With EAM (force field), we obtain for W6Ag (R-3) a softest optical mode frequency at q = 0 (negative if unstable) of 86.61 cm⁻¹. With PET-MAD-S 1.6 (machine-learned potential), we obtain for Rb2SnZn2Te4 (C2/m) a softest optical mode frequency at q = 0 (negative if unstable) of 41.99 cm⁻¹. With DFT (PBEsol), we obtain for Pb2Sn2HgS5 (Cm) a softest optical mode frequency at q = 0 (negative if unstable) of 26.57 cm⁻¹. With PET-MAD-S 1.6 (machine-learned potential), we obtain for YPtPdIn (F-43m) a softest optical mode frequency at q = 0 (negative if unstable) of 65.91 cm⁻¹. Calculations on Ca3Pd2 (P4/mbm) with MACE-MPA-0 (machine-learned potential) yield a softest optical mode frequency at q = 0 (negative if unstable) of 62.15 cm⁻¹. Calculations on Li2CaAg2As2 (R-3m) with PET-OMAD-S (machine-learned potential) yield a softest optical mode frequency at q = 0 (negative if unstable) of 57.00 cm⁻¹. Calculations on Cs2Ga2As2O (C2/m) with DFT (PBEsol) yield a softest optical mode frequency at q = 0 (negative if unstable) of 50.35 cm⁻¹. Calculations on Mg5Pd4In4 (I4/m) with SevenNet-0 (machine-learned potential) yield a softest optical mode frequency at q = 0 (negative if unstable) of 31.41 cm⁻¹. With DFT (PBEsol), we obtain for La5As4Bi (I4/mmm) a softest optical mode frequency at q = 0 (negative if unstable) of 35.83 cm⁻¹. Calculations on BaAgF6 (R-3m) with BLYP yield a softest optical mode frequency at q = 0 (negative if unstable) of 30.87 cm⁻¹. Calculations on V3W2Al (P4/mmm) with DFT (PBEsol) yield a softest optical mode frequency at q = 0 (negative if unstable) of 106.5 cm⁻¹. Calculations on HfWS4 (P21) with DFT (PBEsol) yield a softest optical mode frequency at q = 0 (negative if unstable) of 71.54 cm⁻¹. Calculations on Ti5AlSb2 (I4/mcm) with PET-OMAD-S (machine-learned potential) yield a softest optical mode frequency at q = 0 (negative if unstable) of 78.11 cm⁻¹. Calculations on Ni2AuInSb (P3m1) with MACE-MPA-0 (machine-learned potential) yield a softest optical mode frequency at q = 0 (negative if unstable) of 61.75 cm⁻¹. Calculations on AgP2F12 (P-1) with rVV10 yield a softest optical mode frequency at q = 0 (negative if unstable) of 56.11 cm⁻¹. Calculations on Mg2Zn2Al (P4/mbm) with DFT (PBEsol) yield a softest optical mode frequency at q = 0 (negative if unstable) of 81.44 cm⁻¹. Calculations on MgRuO4 (P21/c) with DFT (PBEsol) yield a softest optical mode frequency at q = 0 (negative if unstable) of 135.2 cm⁻¹. Calculations on Mg3Zr4 (I4/mmm) with PET-MAD-S 1.6 (machine-learned potential) yield a softest optical mode frequency at q = 0 (negative if unstable) of 48.07 cm⁻¹. Calculations on Ca6AuAg (I4/mmm) with PET-OMAD-S (machine-learned potential) yield a softest optical mode frequency at q = 0 (negative if unstable) of 46.62 cm⁻¹. Calculations on Ta4MoC4 (I4/m) with DFT (PBEsol) yield a softest optical mode frequency at q = 0 (negative if unstable) of 145.8 cm⁻¹. With r2SCAN meta-GGA, we obtain for ScFeIrRh (F-43m) a softest optical mode frequency at q = 0 (negative if unstable) of 158.0 cm⁻¹. Calculations on Na2Li2SrP2 (R-3m) with DFT (PBEsol) yield a softest optical mode frequency at q = 0 (negative if unstable) of 105.1 cm⁻¹. Calculations on CuPtF6 (R-3) with SevenNet-l3i5 (machine-learned potential) yield a softest optical mode frequency at q = 0 (negative if unstable) of 109.5 cm⁻¹. With DFT (PBEsol), we obtain for Pb2Sn2S3Se (R-3m) a softest optical mode frequency at q = 0 (negative if unstable) of 39.58 cm⁻¹. With DFT (PBEsol), we obtain for YSc4AlN6 (C2/m) a softest optical mode frequency at q = 0 (negative if unstable) of -138.6 cm⁻¹. With DFT (PBEsol), we obtain for MnCo4Al5 (P4/mmm) a softest optical mode frequency at q = 0 (negative if unstable) of 108.9 cm⁻¹. With DFT (PBEsol), we obtain for NaTl2AlF6 (Fm-3m) a softest optical mode frequency at q = 0 (negative if unstable) of 50.50 cm⁻¹. With PET-MAD-S 1.6 (machine-learned potential), we obtain for Zr4NbPd3 (P4/mmm) a softest optical mode frequency at q = 0 (negative if unstable) of 54.09 cm⁻¹. With DFT (PBEsol), we obtain for Hf3RhS6 (R-3) a softest optical mode frequency at q = 0 (negative if unstable) of 100.3 cm⁻¹. Calculations on InGeS3 (C2/m) with rVV10 yield a softest optical mode frequency at q = 0 (negative if unstable) of 29.97 cm⁻¹. Calculations on Ti2PdSi2 (P4/mbm) with MACE-MPA-0 (machine-learned potential) yield a softest optical mode frequency at q = 0 (negative if unstable) of 65.27 cm⁻¹. With DFT (PBEsol), we obtain for MoRu4Al3 (I4/mmm) a softest optical mode frequency at q = 0 (negative if unstable) of 143.3 cm⁻¹.